DFT results

- zirconium platinum silicide (ZrPtSi) (Pnma), neutral Si vacancy defect, simulation box of 24 atoms: AM05 calculated ε(lowest unoccupied) − ε(highest occupied) 0.000 eV
- C1 Se1 Zr2 (R-3m), Hf-on-Zr substitution, substitution level 1/14: AM05 (remark: doubtful) density of states within about 0.4 eV of the Fermi energy 0.309 states/eV per atom
- Pt1 S2 Se2 Sn1 (Pm), atomically thin sheet, number of layers: 1: rev-vdW-DF2 cleavage energy 0.41 J/m2
- wurtzite GeC, (10-10) face, H-terminated 5.6 Å slab: PBEsol calculated band gap E_g 2.92 eV